DFT results

| crystal | space group | system | functional | computed smallest direct gap [eV] |
|---|---|---|---|---|
| monoclinic RbKSe5(010) surface | #8 | 12.6 Å film | r²SCAN+D3(BJ) | 1.083 |
| InBiSe2 | R3m | (11-20) surface, 8.4 Å film | HLE17 | 1.807 |